Within LC-ωPBE, an unsaturated bond on a Si atom bonded to three other Si atoms, close to the interface of SiO2 on Si(001), model 3 (0.8 Å into the Si from interface 2, total charge 0, reaction: Si• + H2O → Si-OH + H) (remark: one path at one site in one model; the bonds that change differ from those named; the released atom ends up bonded, not free; the products have a lower arrangement; not checked against measurements) is found to have an EFS relative to neutral DB + H2O(g) of 0.33 eV.